Calculated properties

According to r2SCAN+rVV10, CsCl-type thallium bromide (space group Pm3̄m) has a magnetic moment of 0.00 Bohr magnetons per atom. According to DFT (r2SCAN), Heusler Ru₂MnSn has a magnetic moment of 0.00 Bohr magnetons per atom. At the DFT (r2SCAN) level, Ta3NbRe4 (space group I4/mmm) shows a magnetic moment of 0.00 Bohr magnetons per atom. According to r2SCAN+rVV10, ordered BeTe₀.₂₅Se₀.₇₅ (space group Pmm2) has a magnetic moment of 0.00 Bohr magnetons per atom. At the DFT-LDA level, Hf₃TiPoTe (space group P4mm) shows a magnetic moment of 0.00 Bohr magnetons per atom. At the DFT (r2SCAN) level, Li3Mg24Zn8Al3HfO40 (space group P3) shows a magnetic moment of 0.00 Bohr magnetons per atom. According to DFT (r2SCAN), Zn₃HfZr₅N₉ (space group Cm) has a magnetic moment of 0.00 Bohr magnetons per atom. At the DFT (r2SCAN) level, KRh₂As₂ (space group I4/mmm) shows a magnetic moment of 0.00 Bohr magnetons per atom. According to DFT (r2SCAN), ZrSb₂O₇ (space group C2/c) has a magnetic moment of 0.00 Bohr magnetons per atom. According to DFT (r2SCAN), La3InO6 (space group Cmc21) has a magnetic moment of 0.00 Bohr magnetons per atom. At the DFT (r2SCAN) level, Pt₄B₃ (space group C2/c) shows a magnetic moment of 0.00 Bohr magnetons per atom. At the DFT (r2SCAN) level, Li4SrCu3F12 (space group Im-3) (remark: the magnetic order is undecided) shows a magnetic moment of 0.15 Bohr magnetons per atom. According to r2SCAN+rVV10, SiBCP (space group Pmn2₁) has a magnetic moment of 0.00 Bohr magnetons per atom. At the r2SCAN+rVV10 level, LiAl₅Te₄ (space group I4̄) shows a magnetic moment of 0.00 Bohr magnetons per atom. At the DFT (r2SCAN) level, Mg2PtSi (space group P63/mmc) shows a magnetic moment of 0.00 Bohr magnetons per atom. At the r2SCAN+rVV10 level, Ag₂ZnSiSe₄ (space group I222) shows a magnetic moment of 0.00 Bohr magnetons per atom.